Computed values

formula  symmetry  case  functional  remark  isotropic component of the aluminum-27 hyperfine interaction [MHz]  b(²⁷Al) = (A∥ − A_iso)/2 [MHz]
alpha-Al2O3  -  Zn_Al–Ga_Al center, charge 0, spin 1/2, about C1 symmetry, nucleus: Al with 6 O at 1.85 to 1.96 Å, 1.92 Å from the atom with the most spin  PBEsol on HSE06 geometries  HSE06, which gave the structure, may spread the hole too far; the isotropic part lacks core polarization  -9.73  0.48
wurtzite AlN  P63mc, No. 186  H_i–Hf_Al center, charge -1, spin 1/2, about C1 symmetry, nucleus: Al with 4 N at 1.88 to 1.90 Å, 3.2 Å from the atom with the most spin  HSE06  the isotropic part lacks core polarization  26.7  1.15